Simulation summary

crystal, space group, theory, calculated electronic band gap [eV]
BaNbTcO7, "R-3, no. 148", r²SCAN, 3.2